First-principles data

DFT-PBEsol gives ordered KCl0.6Br0.4(11-20) surface (space group R-3m) (6.8 Å thick) a computed minimum direct band gap of 3.935 eV. DFT-r2SCAN predicts that the neutral Al vacancy (V_Al) (next to 4 As) in Al6As4SbP (space group C222) (24-atom host supercell) has an avg. 1NN radial relaxation around the defect (+ outward, − inward) of 0.033 Å and a maximum atomic displacement in the host lattice of 0.119 Å. rev-vdW-DF2 gives the neutral N vacancy (V_N) (next to 4 Hf and 2 Zr) in ordered Hf0.5Zr0.5N (space group P-1) (32-atom supercell, referenced to the pure elements) (remark: doubtful: it includes the strain energy of another functional's geometry) a ΔEf of 3.80 eV. DFT-PBE gives wurtzite cadmium(II) selenide(10-10) surface (7.6 Å thick) a γ_surf of 0.24 J m-2.